Computed values

[r²SCAN] intermetallic YRuIr in Imma, No. 74, (001) in-plane biaxial strain of -3.6%: longest distance from Ru to its first shell of neighbours = 2.699 Å, strain normal to the (001) plane = 5.170 %
[r²SCAN] ruthenium zirconium nitride (RuZr5N5) in C2/m, No. 12, [100] axis strained uniaxially by -1.5%: longest distance from Ru to its first shell of neighbours = 2.325 Å, mean transverse strain = 0.619 %